Task: estimate the HSE06 result for Cu at the Al position (Cu_Al) in sapphire (alumina) (charge 0, spin 1, about C3 symmetry, nucleus: Al with 6 O at 1.84 to 1.98 Å, 3.24 Å from the atom with the most spin, mean of 3 alike) (remark: the isotropic part lacks core polarization).
Answer: a_iso(²⁷Al) -1.71 MHz and ²⁷Al dipolar hyperfine coupling b (A_∥ = a_iso + 2b) 0.48 MHz

Q: What does PBEsol on HSE06 geometries give for a vacant N site (Va_N) in w-aluminum nitride (charge +2, spin 1/2, about C3v symmetry, nucleus: Al with 3 N at 1.83 to 1.84 Å, with the most spin, mean of 3 alike) (remark: the isotropic part lacks core polarization)?
A: The a_iso(²⁷Al) is 56.3 MHz and the ²⁷Al dipolar hyperfine coupling b (A_∥ = a_iso + 2b) is 11.4 MHz.